Calculated properties

[BSE on r²SCAN] GaSO3Cl2F (P1): linear dichroism of the F K edge = 9.94 Mb, depth of the F K edge's first peak under the conduction band by the Bethe-Salpeter equation = 4.1 eV